Task: estimate the HSE06 result for Cs$_{2}$AgAlCl$_{6}$ [Fm$\bar{3}$m, cubic].
Answer: computed smallest valence-to-conduction band gap at the same k-point 3.755 eV

Q: What does r2SCAN give for WMo$_{2}$ [P$\bar{1}$, triclinic] ((010)-plane biaxial strain: +1.5%)?
A: The average DOS within approximately ±0.2 eV of the Fermi level is 0.521 states/eV per atom, the E$_{strained}$ − E$_{unstrained}$ is 10.46 meV atom⁻¹ and the mean biaxial stress (tension positive) is 7.035 GPa.

Task: estimate the PBEsol result for MoRh$_{2}$Zn [I4/mmm, tetragonal].
Answer: electron-phonon resistivity at 300 K 22.5 μΩ cm

Task: estimate the HSE12+SOC result for InCuSb [F$\bar{4}$3m, cubic] (remark: doubtful).
Answer: average DOS within approximately ±0.2 eV of the Fermi level 0.379 states/eV per atom and average v$_{F}$ 10.35 10⁵ m/s

Q: What does PBEsol give for Mg$_{2}$Pd$_{3}$Sb [P$\bar{3}$m1, trigonal] (biaxially strained by +2.4% in the (0001) plane, cell otherwise fixed) (remark: doubtful)?
A: The E$_{strained}$ − E$_{unstrained}$ is 15.04 meV atom⁻¹.

Q: What does PBEsol give for K2CoF2Br2 [C2/m] (-1% biaxial strain in the (001) plane) (remark: doubtful: the cell isn't fully relaxed)?
A: The softest optical mode frequency at q = 0 (negative if unstable) is -46.24 cm-1.

Q: What does PET-OMAD-S (machine-learned potential) give for ordered ScTlS$_{0.5}$Se$_{1.5}$ [P3m1, trigonal]?
A: The mean atomic volume is 24.2 Å³ per atom.

Task: estimate the GLLB-SC result for calcium iodide [P4$_{2}$/mnm, tetragonal].
Answer: computed smallest valence-to-conduction band gap at the same k-point 6.023 eV

Q: What does HSE06 give for ZnCd$_{2}$Al$_{2}$S$_{6}$ [P1, triclinic]?
A: The computed smallest valence-to-conduction band gap at the same k-point is 3.320 eV.

Task: estimate the LDA+U result for CrCdGaF$_{6}$ [P312, trigonal] (remark: doubtful: it relaxed to a cell whose proportions differ from the given one's by over 8%).
Answer: magnetic moment per atom 0.33 μ_B/atom

Task: estimate the PET-OMat-S (machine-learned potential) result for Hg3MgSe4 [R3m].
Answer: G$_{VRH}$ 14.90 GPa, isotropic Young's modulus in the Voigt–Reuss–Hill (VRH) scheme 39.97 GPa, elastic stiffness constant C$_{11}$ 68.02 GPa, elastic stiffness constant C$_{12}$ 32.46 GPa, elastic stiffness constant C$_{13}$ 27.07 GPa and elastic stiffness constant C$_{33}$ 68.66 GPa

Task: estimate the PBEsol result for Ta$_{5}$Cu [Cmmm, orthorhombic].
Answer: electron-phonon resistivity at 300 K 37.6 μΩ cm